First-principles data

Compound & Case & Method & Remark & σ of ε(+1/0) − E$_{VBM}$ over sites [eV] & σ of ε(0/-1) − E$_{VBM}$ over sites [eV] \\
\hline
a-O$_{60}$Al$_{40}$ & nitrogen-on-oxygen substitution & HSE06 & this method failed its lab check; a learned potential made the glass & 0.61 & 0.41 \\